DFT results

Compound; Symmetry; System; Functional; Result
mercury beryllium telluride (Hg₃BeTe₄); #215; -; the study of doping limits (r²SCAN+rVV10, against HSE06's band edges); "n-type doping limit below the conduction-band bottom 0.11 eV; p-type doping limit above the valence-band top -0.43 eV; lower doping limit -0.43 eV"
zircon-type ZrSiO₄; -; hydrogen in an interstitial position; the study of a defect (r²SCAN, against HSE06's band edges); defect's formation energy in mid-gap, under the growth that favours it 1.34 eV